First-principles data

Compound & Space group & Functional & me* in the ab plane [m0] & Electron effective mass along [001] [m0] \\
\hline
strontium zinc silicate (Sr2ZnSi2O7) & P-421m & DFT-r2SCAN & 0.44 & 0.50 \\
SrLa2Fe2O7 & I4/mmm & r2SCAN+U & 13 & 9.5 \\
Mn4Ta2O9 & P-3c1 & r2SCAN+U & 1.3 & 1.1 \\
copper sulfate (CuSO4) & P-42c & DFT-r2SCAN & 6.4 & 4.4 \\